gaseous Mo(N(CH3)2)3(SiH3) | PW6B95-D3(BJ)//ωB97X-D3(BJ) (remark: a ground state's spin is unsure) | singlet–triplet gap (E_S − E_T): -5.1 kJ/mol
gaseous RhCl2I | PBE0-D3(BJ)//ωB97X-D3(BJ) | singlet–triplet gap (E_S − E_T): 18.6 kJ/mol
gaseous MoO2 | ωB97M-V//ωB97X-D3(BJ) (remark: the singlet is spin-contaminated, so the true gap may be twice this) | singlet–triplet gap (E_S − E_T): 23.1 kJ/mol
gaseous W(SiH3O)(OH)Cl2 | r²SCAN-D4//ωB97X-D3(BJ) (remark: strong spin-orbit coupling is left out) | singlet–triplet gap (E_S − E_T): 18.8 kJ/mol
gaseous MoBr3Cl | PBE0-D3(BJ)//ωB97X-D3(BJ) (remark: the singlet is spin-contaminated, so the true gap may be twice this) | singlet–triplet gap (E_S − E_T): 34.7 kJ/mol
gaseous Mo(NH2O)(OH)Br2 | r²SCAN-D4//ωB97X-D3(BJ) (remark: the singlet is spin-contaminated, so the true gap may be twice this) | singlet–triplet gap (E_S − E_T): 40.1 kJ/mol
gaseous Mo(NH2NH)Cl3 | PW6B95-D3(BJ)//ωB97X-D3(BJ) (remark: the singlet is spin-contaminated, so the true gap may be twice this) | singlet–triplet gap (E_S − E_T): 30.9 kJ/mol
gaseous Co(OSi(NH2)3)(CO)2 | r²SCAN-D4//ωB97X-D3(BJ) (remark: a ground state's spin is unsure) | singlet–triplet gap (E_S − E_T): -13.3 kJ/mol
gaseous MoBr4 | PBE0-D3(BJ)//ωB97X-D3(BJ) (remark: the singlet is spin-contaminated, so the true gap may be twice this) | singlet–triplet gap (E_S − E_T): 34.6 kJ/mol
gaseous RuO(C2H5)Cp(CO) | r²SCAN-D4//ωB97X-D3(BJ) (remark: the singlet is spin-contaminated, so the true gap may be twice this) | singlet–triplet gap (E_S − E_T): 7.9 kJ/mol
gaseous Ir(EtCp)(CO) | PW6B95-D3(BJ)//ωB97X-D3(BJ) (remark: the singlet is spin-contaminated, so the true gap may be twice this; strong spin-orbit coupling is left out) | singlet–triplet gap (E_S − E_T): 3.1 kJ/mol
gaseous W(SiH3O)2Cl2 | r²SCAN-D4//ωB97X-D3(BJ) (remark: strong spin-orbit coupling is left out) | singlet–triplet gap (E_S − E_T): 1.2 kJ/mol
gaseous Mo(NH2O)(OH)Cl2 | PBE0-D3(BJ)//ωB97X-D3(BJ) (remark: the singlet is spin-contaminated, so the true gap may be twice this) | singlet–triplet gap (E_S − E_T): 34.9 kJ/mol
gaseous NiCl2(cod), cod: 1,5-cyclooctadiene | PBE0-D3(BJ) (remark: a ground state's spin is unsure) | singlet energy relative to the triplet: 51.2 kJ/mol
gaseous Co(acac)(C2H4)2, acac: acetylacetonato | PBE0-D3(BJ) (remark: a ground state's spin is unsure) | singlet energy relative to the triplet: 48.8 kJ/mol
gaseous RhHCl3I | PBE0-D3(BJ)//ωB97X-D3(BJ) (remark: the singlet is spin-contaminated, so the true gap may be twice this; a species has a lower, rearranged form) | singlet–triplet gap (E_S − E_T): 4.1 kJ/mol
gaseous Ru(C6H6) | r²SCAN-D4//ωB97X-V (remark: the singlet is spin-contaminated, so the true gap may be twice this) | singlet–triplet gap (E_S − E_T): 37.4 kJ/mol
gaseous Mo(SiH3O)2Cl2 | PW6B95-D3(BJ)//ωB97X-D3(BJ) (remark: the singlet is spin-contaminated, so the true gap may be twice this) | singlet–triplet gap (E_S − E_T): 31.8 kJ/mol
gaseous Mo(SiH3)Cl3 | PW6B95-D3(BJ)//ωB97X-D3(BJ) (remark: the singlet is spin-contaminated, so the true gap may be twice this) | singlet–triplet gap (E_S − E_T): 33.3 kJ/mol
gaseous Rh(MeCp) | PW6B95-D3(BJ)//ωB97X-D3(BJ) (remark: the singlet is spin-contaminated, so the true gap may be twice this) | singlet–triplet gap (E_S − E_T): 24.5 kJ/mol
gaseous Mo(SiH3O)(OH)Br2 | ωB97M-V//ωB97X-D3(BJ) (remark: the singlet is spin-contaminated, so the true gap may be twice this) | singlet–triplet gap (E_S − E_T): 34.0 kJ/mol
gaseous RhHCl4 | PW6B95-D3(BJ)//ωB97X-D3(BJ) (remark: the singlet is spin-contaminated, so the true gap may be twice this; a species has a lower, rearranged form) | singlet–triplet gap (E_S − E_T): 5.4 kJ/mol
gaseous Co(NH2)(CO)2 | PBE0-D3(BJ)//ωB97X-D3(BJ) (remark: the singlet is spin-contaminated, so the true gap may be twice this; a ground state's spin is unsure) | singlet–triplet gap (E_S − E_T): 19.1 kJ/mol
gaseous IrCl3 | r²SCAN-D4//ωB97X-D3(BJ) (remark: strong spin-orbit coupling is left out) | singlet–triplet gap (E_S − E_T): 32.8 kJ/mol
gaseous Co(SiH3)(CO)2 | ωB97M-V//ωB97X-D3(BJ) (remark: a ground state's spin is unsure) | singlet–triplet gap (E_S − E_T): 32.1 kJ/mol
gaseous Mo(SiClF2)Cl3 | PBE0-D3(BJ)//ωB97X-D3(BJ) (remark: the singlet is spin-contaminated, so the true gap may be twice this) | singlet–triplet gap (E_S − E_T): 34.7 kJ/mol
gaseous NiH(tmeda)Cl, tmeda: tetramethylethylenediamine | ωB97M-V//ωB97X-D3(BJ) (remark: a ground state's spin is unsure) | singlet–triplet gap (E_S − E_T): 5.5 kJ/mol
gaseous IrCl2I | ωB97M-V//ωB97X-D3(BJ) (remark: the singlet is spin-contaminated, so the true gap may be twice this; strong spin-orbit coupling is left out) | singlet–triplet gap (E_S − E_T): 27.3 kJ/mol
gaseous MoClI3 | ωB97M-V//ωB97X-D3(BJ) (remark: the singlet is spin-contaminated, so the true gap may be twice this) | singlet–triplet gap (E_S − E_T): 33.5 kJ/mol
gaseous Ni(N(CH3)2)Cp | PW6B95-D3(BJ)//ωB97X-D3(BJ) (remark: the singlet is spin-contaminated, so the true gap may be twice this) | singlet–triplet gap (E_S − E_T): 33.9 kJ/mol
gaseous Mo(SiH3O)(OH)I2 | r²SCAN-D4//ωB97X-D3(BJ) (remark: the singlet is spin-contaminated, so the true gap may be twice this) | singlet–triplet gap (E_S − E_T): 39.0 kJ/mol